DFT results

* AgAlPd₂ (P4/mmm): HSE C13 116.0 GPa, C33 165.7 GPa, C44 70.02 GPa, Poisson's ratio (Voigt–Reuss–Hill average) 0.338, aggregate compressional wave velocity VP 4.588 km s⁻¹, isotropic aggregate VS 2.272 km s⁻¹
* YCo2P2 (I4/mmm): GGA-PBEsol C13 106.3 GPa, C33 273.1 GPa, C44 126.3 GPa, largest local spin magnetic moment μ_spin 0.594 Bohr magnetons, Poisson's ratio (Voigt–Reuss–Hill average) 0.223, aggregate compressional wave velocity VP 6.876 km s⁻¹
* IrRbTe₂ (P6₃/mmc): GGA-PBEsol C13 27.67 GPa, C33 52.67 GPa, C44 19.91 GPa, Poisson's ratio (Voigt–Reuss–Hill average) 0.278, aggregate compressional wave velocity VP 3.252 km s⁻¹, isotropic aggregate VS 1.803 km s⁻¹
* La₂PtSe (P4/mmm): GGA-PBEsol C13 49.82 GPa, C33 130.7 GPa, C44 20.48 GPa, Poisson's ratio (Voigt–Reuss–Hill average) 0.344, aggregate compressional wave velocity VP 3.670 km s⁻¹, isotropic aggregate VS 1.789 km s⁻¹
* Rh2ZnGe (P4/mmm): GGA-PBEsol C13 167.1 GPa, C33 261.2 GPa, C44 58.64 GPa, free-carrier plasma energy averaged over all directions 4.845 eV, ħω_p,ab 5.103 eV, Drude plasma energy ħω_p along the c axis 4.284 eV
* PtCu (P4/nmm): GGA-PBEsol C13 198.1 GPa, C33 232.2 GPa, C44 113.1 GPa, Poisson's ratio (Voigt–Reuss–Hill average) 0.349, aggregate compressional wave velocity VP 4.446 km s⁻¹, isotropic aggregate VS 2.143 km s⁻¹
* InRh₂Zn (P4/mmm): HSE C13 136.1 GPa, C33 272.9 GPa, C44 98.48 GPa, Poisson's ratio (Voigt–Reuss–Hill average) 0.297, aggregate compressional wave velocity VP 5.203 km s⁻¹, isotropic aggregate VS 2.797 km s⁻¹
* ordered Sc₀.₂₅In₀.₂₅Al₀.₅N (R3̄m): GGA-PBEsol C13 93.50 GPa, C33 491.4 GPa, C44 133.0 GPa, Poisson's ratio (Voigt–Reuss–Hill average) 0.229, aggregate compressional wave velocity VP 8.701 km s⁻¹, isotropic aggregate VS 5.159 km s⁻¹